Si(CH₂CH₂CF₃)(CH₃)₂-OSiH₃ (cluster model of a silylated oxide or low-k film) undergoing Si-O bond cleavage by HF in water, associative pathway, 3 additional explicit waters, etchant concentration 1 mol/L by B3LYP-D4/C-PCM (remark: this method missed its lab check) → Gibbs energy change at 25 °C on going from the structure at the foot of the ωB97M-V barrier to the one at its top 118.5 kJ/mol
oxidative attack of CH3C(O)OOH on the Si–H bond of the SiGe model cluster SiH(GeH₃)(OH)-H in aqueous solution, with 3 extra water molecules treated explicitly, 1 mol L⁻¹ etchant, oxidation via a multistep mechanism by B3LYP-D4/C-PCM (remark: this method missed its lab check) → Gibbs energy change at 25 °C on going from the structure at the foot of the ωB97M-V barrier to the one at its top 84.9 kJ/mol
the aqueous cleavage of the Mo-O bond of MoO2(OH)-OMoO2OH (a cluster model of MoO3) by OH⁻, 2 further explicit waters, etchant at 1 mol/L, hydrolysis by B3LYP-D4/C-PCM (remark: this method missed its lab check; the metal has fewer neighbors than in many solids, so may react far more easily than its film; the metal may hold too few waters; ωB97M-V's barriers on metals are below measured ones; forms with a further bridge, which can be much lower, were left out) → Gibbs energy change at 25 °C on going from the structure at the foot of the ωB97M-V barrier to the one at its top 45.7 kJ/mol
reaction in water of the H₂PO₄⁻ anion with the silicon nitride model compound Si(NH₂)(OH)₂-NHSiH₃ to break the Si–N bond, associative pathway, 3 additional explicit waters, etchant concentration 1 mol/L by B3LYP-D4/C-PCM (remark: this method missed its lab check; probably overstates the barrier, as another protonated group would leave first; ωB97M-V's Si-N barriers are far below those from measured etch rates) → Gibbs energy change at 25 °C on going from the structure at the foot of the ωB97M-V barrier to the one at its top 26.5 kJ/mol
the aqueous cleavage of the Ti-N bond of Ti(OOH)(OH)2-NHTi(OH)3 (a cluster model of titanium nitride in peroxide) by OH⁻, 3 further explicit waters, etchant at 1 mol/L, hydrolysis by B3LYP-D4/C-PCM (remark: this method missed its lab check; the metal has fewer neighbors than in many solids, so may react far more easily than its film; the metal may hold too few waters; ωB97M-V's barriers on metals are below measured ones; forms with a further bridge, which can be much lower, were left out) → Gibbs energy change at 25 °C on going from the structure at the foot of the ωB97M-V barrier to the one at its top 24.3 kJ/mol
aqueous-phase Si–Cl scission of SiH₃-Cl by HF, associative pathway, 3 additional explicit waters, etchant concentration 1 mol/L by B3LYP-D4/C-PCM (remark: this method missed its lab check) → Gibbs energy change at 25 °C on going from the structure at the foot of the ωB97M-V barrier to the one at its top 30.3 kJ/mol
the aqueous cleavage of the Ti-N bond of TiF3-NH2 (a cluster model of the oxidised surface of a nitride of Ti) by water, 3 further explicit waters, in pure water, hydrolysis by B3LYP-D4/C-PCM (remark: this method missed its lab check; the metal has fewer neighbors than in many solids, so may react far more easily than its film; the metal may hold too few waters; ωB97M-V's barriers on metals are below measured ones) → Gibbs energy change at 25 °C on going from the structure at the foot of the ωB97M-V barrier to the one at its top 44.2 kJ/mol
Si–Si bond cleavage in the silicon cluster model Si(SiH₃)₂F-SiH₃ by OH⁻ in the presence of N(CH₃)₄⁺ in aqueous solution, associative mechanism, 3 additional explicit waters, preformed etchant complex at 1 mol/L by B3LYP-D4/C-PCM (remark: this method missed its lab check) → Gibbs energy change at 25 °C on going from the structure at the foot of the ωB97M-V barrier to the one at its top 29.0 kJ/mol
H₃O⁺ acid hydrolysis of the Si-H bond in SiH₂(SiH₃)-H in aqueous solution (Si cluster model), direct reaction in 1 M etchant without forming an adduct, 3 extra explicit solvent waters by B3LYP-D4/C-PCM (remark: this method missed its lab check; probably too high, as the hydronium must stay beside the bond) → Gibbs energy change at 25 °C on going from the structure at the foot of the ωB97M-V barrier to the one at its top 142.1 kJ/mol
the aqueous oxidation of the Ge-Ge bond of Ge(OH)F2-GeH3 (a cluster model of germanium) by HO2⁻, 3 further explicit waters, etchant at 1 mol/L, multistep oxidation by B3LYP-D4/C-PCM (remark: this method missed its lab check; B3LYP-D4 and ωB97M-V disagree, so the saddle may be misplaced; ωB97M-V's barriers for Ge and SiGe are far above those from measured etch rates) → Gibbs energy change at 25 °C on going from the structure at the foot of the ωB97M-V barrier to the one at its top 44.3 kJ/mol
acid-promoted Si-O bond cleavage of Si(CF₃)(OH)₂-OSiH₃ by H₃O⁺ in aqueous solution, a cluster model for low-k dielectrics and silane monolayers, associative pathway, 3 additional explicit waters, etchant concentration 1 mol/L by B3LYP-D4/C-PCM (remark: this method missed its lab check; probably too high, as the hydronium must stay beside the bond) → Gibbs energy change at 25 °C on going from the structure at the foot of the ωB97M-V barrier to the one at its top 90.9 kJ/mol
Si–O bond cleavage in Si(OSiH₃)(OH)₂-OSiH₃ (a cluster model of SiO₂) by HF₂⁻ in aqueous solution, associative pathway, 2 additional explicit waters, etchant concentration 1 mol/L by B3LYP-D4/C-PCM (remark: this method missed its lab check) → Gibbs energy change at 25 °C on going from the structure at the foot of the ωB97M-V barrier to the one at its top 53.9 kJ/mol